Simulation summary

* F/Ir(100) (single adatom): r2SCAN+rVV10 (remark: not checked against measurements) energy of adsorption from the free atom (negative for stable adsorption) -3.841 eV
* adsorbed Co monomer on Cu(110) stretched biaxially by 3%: PBEsol (remark: the same calculation in r2SCAN+rVV10 missed its lab check on metal adatoms; the adatom is metastable, as it's lower once it enters or rearranges the surface) energy of adsorption from the free atom (negative for stable adsorption) -4.149 eV
* Ti/Fe(100) (single adatom): r2SCAN+rVV10 (remark: this method missed its lab check on metal adatoms; functionals disagree on its spin) energy of adsorption from the free atom (negative for stable adsorption) -4.555 eV
* single Nb atom adsorbed on monolayer 1T-HfS₂: PBEsol (remark: the same calculation in r2SCAN+rVV10 missed its lab check on metal adatoms) energy of adsorption from the free atom (negative for stable adsorption) -5.803 eV